Simulation summary

Calculations on cubic Na$_4$BrF$_3$ (Pm$\bar{3}$m) with PET-OMAD-S (machine-learned potential) (remark: doubtful: the cell and its end members may not have kept one structure) yield a mixing enthalpy with respect to Fm$\bar{3}$m NaF and Fm$\bar{3}$m NaBr of 196.3 meV per atom.